HSE06 gives Mg on Zr's site next to Ta on Zr's site in monoclinic ZrO2 (P21/c) (charge 0, spin 1/2, about C1 symmetry, nucleus: O with 1 Mg at 2.18 Å and 2 Zr at 2.20 to 2.26 Å, with the most spin) (remark: this charge is never the stable one) an isotropic part of the ¹⁷O hyperfine tensor of -43.9 MHz, a ¹⁷O anisotropic HFCC A_aniso (A∥ = A_iso + 2A_aniso) of -128 MHz, a ¹⁷O NQCC of -15.1 MHz, a η_Q of 0.08, an atomic spin population (Voronoi partitioning) of 0.876 electrons and a site-projected net spin of s character (PAW sphere) of 0.012 electrons.
transition-state theory on PBEsol with r2SCAN+rVV10's prefactor gives a single Co adatom on Ge-substituted Al(111) (Ge in 1/4 of the top layer) (remark: not checked against measurements; the adatom is metastable, as it's lower once it enters or rearranges the surface; functionals disagree on its spin; the added element's arrangement is assumed; the prefactor is assumed, and may be tenfold off; only a scale, as the barrier is under 3 kT) a rate per path of the adatom exchange mechanism with a surface-layer atom at 25 °C of 4.9e+12 s⁻¹, a rate per path of the adatom exchange mechanism with a surface-layer atom at 100 °C of 5.1e+12 s⁻¹, a rate per path of the adatom exchange mechanism with a surface-layer atom at 250 °C of 5.3e+12 s⁻¹ and a rate per path of the adatom exchange mechanism with a surface-layer atom at 400 °C of 5.5e+12 s⁻¹.
HISS predicts that interstitial H near the interface of amorphous Al2O3 on monolayer MoS2 (1.0 Å into the amorphous Al2O3 from interface 1, bonded to 1 O at charge +1, bonded to 1 S at charge -1, Fermi level at the VBM of monolayer MoS2, against H2 molecules) (remark: one site in one model; not converged with the cell's size; not checked against measurements) has a defect formation energy in charge state +1 of -2.41 eV.
r2SCAN+rVV10 gives La-substituted polar orthorhombic Hf0.25Zr0.75O2 with La on 6.25% of cation sites and 1.56% of the O sites vacant to compensate it (stress-free, one quasi-random Zr23Hf7La2O63 cell, lowest unconstrained path found for polarization reversal in 32 formula units) a transition-state cell volume normalized per cation site of 34.47 Å3 and a theoretical band gap (at the transition state) of 4.2 eV.
r2SCAN+rVV10 gives a C atom (in C5H7O2; bonded to 3 H and C; one of 2 alike) of reacted acetylacetone (enol) (split into C5H7O2 (on Hf) and H (on O)) on bare a-HfO2 surface (coverage 0.84 per nm²) (remark: one small patch, and a learned potential made the glass; other products may be lower) a bond length d(C-H) of 1.09 Å, a r(C-C) of 1.50 Å and a height h above the top non-H atom of the adsorbate-free slab of 2.1 Å.
r2SCAN ΔSCF predicts that an In atom (with a share of the trapped electrons; neighbours O at 2.13, 2.19, 2.23 and 2.29 Å; nearest metal In at 3.00 Å; 3.57 Å from the defect) at interstitial H (charge -1; as a hydroxyl; nearest metals Zn at 2.3 Å, Zn at 2.4 Å, Ga at 2.7 Å, Zn at 2.9 Å and Ga at 3.0 Å) in amorphous indium gallium zinc oxide with an atomic ratio of In:Ga:Zn = 2:1:3 (remark: not checked against measurements; a learned potential made the glass; it may ionize in a larger cell; metals trap two of the electrons, and in HSE06 such forms are almost never as stable as charge +1; without the cell's charged background, about 0.2 eV higher per unit of positive charge) has an In 3d XPS binding energy shift vs. the mean over In atoms in the defect-free film of -0.59 eV.
r2SCAN with semicore states gives an O atom (bonded to 1 Ga and 2 Zn at 1.83 to 2.01 Å) in amorphous gallium zinc oxide with an atomic Ga:Zn ratio of 1:2 (defect-free, quenched sample 6) (remark: such values missed their lab check; a learned potential made the glass) a ¹⁷O C_Q of 3.95 MHz.
HSE06-D3(BJ)//r2SCAN+rVV10 predicts that the reaction SiH2Cl2(g) + NH2* → NH(SiH2Cl)* + HCl(g) (exchange with a surface group; the two bonds swap partners) at a surface Al atom on (10-10) surface of AlN, otherwise clean (a neighbouring N bears H, 1.23 nm² cell) (remark: not checked against measurements; the reference surface relaxed to a lower form; the surface rearranged as it relaxed) has an initial-state adsorption energy ΔE_ads (negative if energetically favourable) of -3.51 eV and a reaction energy from separated reactants to separated products of -0.20 eV.